DFT results

Compound  Space group  Theory  Formation energy [eV per atom]
Y₃In₃Si  #44  PET-OMat-S (machine-learned potential)  -0.47
CdHg₂Zn₃Se₆  #25  PBEsol  -0.47